Calculated properties

Within r2SCAN+rVV10, wurtzite GaN containing 41.7 at.% scandium relative to total cations ((0001) epitaxial film, -3% biaxial strain, alloy modeled by one Ga28Sc20N48 SQS) (remark: this method missed its lab check) is found to have an optical permittivity perpendicular to c of 5.76 and an optical permittivity along c of 5.95. (La, Ga) co-substituted perovskite SrTiO3 (1 La on Sr sites and 1 Ga on Ti sites per 8 formula units) (one SQS realization, zero-stress geometry, s.g. P1, a ≤ b ≤ c in pseudocubic notation) was studied in DFT (LDA) (remark: not checked against measurements; functionals disagree on how polar it is; the cell is polar, so this may be a frozen ferroelectric's response; omits the quantum motion that keeps real SrTiO3 non-polar; includes local shifts around the defects), where its ionic polarization from formal charges equals 1.3 μC/cm². cyclic C(C(CH)(CH2))CH(O)CHC(C)CHCH adsorbed on Ru(0001) was studied in rev-vdW-DF2, where its net Bader charge on the adsorbate equals -1.70 e, its work function change on adsorption (one adsorbate per 1.59 nm²) equals -0.62 eV and its highest harmonic wavenumber of the adsorbate equals 3089 cm-1. The reaction Al-N + H2O → Al-OH + H-N of one molecule with one Al-N bond in amorphous-phase Al3O3N (for cleavage of one typical Al–N bond of length 1.78 Å, Al center bound to 2 O and 2 N, departing N bound to 4 Al, angles at N of 94°, 110° and 116° to the bond) was studied in r2SCAN+rVV10 (remark: a learned potential made the glass; other bonds change too; the attacked bond doesn't fully break), where its zero-point correction to the reaction energy (from the free gas and the empty glass) equals 0.14 eV. An In atom (bonded to 5 O at 2.09 to 2.18 Å) (the higher in coupling of 2 such) in non-crystalline In–Ga–Zn oxide with [In]:[Ga]:[Zn] = 2:1:2 (undefected host, quenched structure no. 3) was studied in DFT-r2SCAN (remark: such values missed their lab check, which had only other elements; a learned potential made the glass), where its quadrupole coupling C_Q of ¹¹⁵In equals 295 MHz and its field-gradient asymmetry η equals 0.32. Within r2SCAN on HSE06 geometries, a fluorine–hydrogen defect pair (F_i–H_i) in alpha-quartz silica (charge +1, spin 1/2, about C1 symmetry, nucleus: O with 2 Si at 1.60 to 1.63 Å, 2.45 Å from the atom with the most spin) (remark: HSE06, which gave the structure, may spread the hole too far; in a test radical the isotropic part was over 25% off the all-electron value) is found to have an isotropic ¹⁷O hyperfine coupling a of -5.07 MHz and an axial ¹⁷O hyperfine coupling b (A∥ = a + 2b) of -14.4 MHz. N occupying the oxygen site in underdense a-InGaZnO4 (ρ = 5.53 g cm⁻³) (O site, original bond lengths 1.98 Å (Zn) and 2.15, 2.40, 2.40 Å (In)) was studied in DFT-r2SCAN (remark: a learned potential made the glass; not checked against measurements, and a related check on crystals missed; one site in one model), where its reaction energy of filling the O vacancy (negative if favourable) (from ½N2, charge 0 when empty and -1 when filled, Fermi level at the conduction band minimum) equals 1.30 eV and its reaction energy of filling the O vacancy (negative if favourable) (from ½N2, charge +2 when empty and -1 when filled, Fermi level at the conduction band minimum) equals 1.98 eV. Within RPBE//rev-vdW-DF2, the surface step HCOOH* + Cl* → HCOO* + HCl* on the (321) face of molybdenum (remark: not checked against measurements) is found to have a reaction energy (each species adsorbed separately) of 1.31 eV. Within rev-vdW-DF2, MoOCl4 adsorbed on Si-terminated Mo3Si(110) is found to have a zero-point energy change on adsorption of 0.01 eV, a net Bader charge on the adsorbate of -2.22 e, a work function change on adsorption (one adsorbate per 1.35 nm²) of 0.89 eV and a highest harmonic wavenumber of the adsorbate of 570 cm-1. Within RPBE at r2SCAN's lattice, a nitrogen–oxygen defect pair (N_Si–O_i) in silicon (charge +1, Cs symmetry, local vibrational mode: the 3rd highest of 3) is found to have a harmonic wavenumber (64-site cell, one k-point) of 546 cm-1. Au single atom on pristine 1T-phase ZrS2 monolayer, free-standing (at its adsorption site) was studied in r2SCAN+rVV10, where its Bader charge of Au equals 0.05 e, its shortest Au-S distance equals 2.26 Å and its shortest Au-Zr distance equals 2.79 Å. a C dangling bond (backed by three Si, a C adatom on the hollow site) near the interface of SiO2 on the polar faces of 4H-SiC (model 3) (0.4 Å into the amorphous SiO2 from interface 1, the Si face (0001) of 4H-SiC against SiO2) was studied in DFT-HSE06 (remark: one site in one model; this method missed its lab check), where its transition level above valence band of 4H-SiC (+1/0) equals 0.16 eV, its transition level below conduction band of 4H-SiC (+1/0) equals 2.98 eV, its transition level above valence band of amorphous SiO2 (+1/0) equals 2.69 eV, its transition level below conduction band of amorphous SiO2 (+1/0) equals 4.78 eV, its transition level above valence band of 4H-SiC (0/-1) equals 2.13 eV and its transition level below conduction band of 4H-SiC (0/-1) equals 1.00 eV.